Computed values

| Formula | Symmetry | Case | Functional | Remark | Result |
|---|---|---|---|---|---|
| SiH(CH₃)₃* dissociation into SiH(CH₃)₂* and CH₃* on Mo(110) | - | - | optB88-vdW//rev-vdW-DF2 | the same calculation in rev-vdW-DF2 missed its lab check; it probably has a faster way to split | activation barrier from the adsorbed reactant 0.88 eV; energy of the transition state relative to the gas-phase reactant 0.39 eV |
| gaseous AlC2H8N in the saturated vapor over solid Al3(NMe2)3H6 | - | molecular crystal, space group P21/c, 4 formula units per primitive cell | PBE0-D4//rev-vdW-DF2 | the same calculation in rev-vdW-DF2 missed its lab check on differences between like compounds; melting and decomposition are ignored; this method overstates metal-organics' vapor pressures, on average over tenfold | mole fraction (at the temperature where the vapor pressure is 1 Torr) 8.6e-10 |
| gas-phase reaction PH2(NEtMe) → PH2(NHMe) + C2H4 | - | - | ωB97M(2)//PBE0-D3(BJ) | not checked against measurements | reaction enthalpy at 298 K 80.3 kJ/mol |
| H-covered Si(001)-2×1 | - | band of the bend of SiH bonded to two Si (the higher in wavenumber of 2 such; one mode per cell) at the reacting site after the step H* + H* → H2(g) (with both atoms from the first of two neighbouring top atoms that aren't dimerised (SiH-H and SiH-H); each site atom also has an outer H), 2.4 nm² cell | DFT-PBEsol | the product may have lower forms | harmonic wavenumber 616 cm-1 |
| OH-covered anatase TiO₂(001) with 4.7 nm⁻² on-top OH, after one-for-one Br-for-OH exchange of 4.7 OH nm⁻² | - | removal of one surface atom as TiBr4(g), 1.28 nm² cell | rev-vdW-DF2//r2SCAN+rVV10 | not checked against measurements; an upper bound | removal energy (at the easiest site found, with any ligands taken from the surface) 5.53 eV |
| electron-induced ion-pair dissociation of gaseous TaCl₅(C₂H₄) into C₂H₄⁺ and TaCl₅⁻ | - | - | B2GP-PLYP-D3(BJ)//ωB97X-D3(BJ) | not checked against measurements | thermochemical threshold energy at 0 K 8.17 eV |
| 2H-tungsten(IV) selenide | P6₃/mmc, #194 | Sc replacing W (Sc_W) | DFT-HSE06 | a charge may not be stable; not checked against measurements | lowest stable charge -3 e |
| parallel bilayer of boron phosphide on MoS2 sliding from AbA Bc to AbA Ca stacking | - | sites lettered from the bottom, anions in capitals, strained to a common lattice | r2SCAN+rVV10 | not checked against measurements | lattice constant 3.185 Å; biaxial strain of the MoS2 layer 0.45 %; biaxial strain of the boron phosphide layer -0.41 %; interlayer binding energy (in AbA Bc stacking) 20.28 meV/Å² |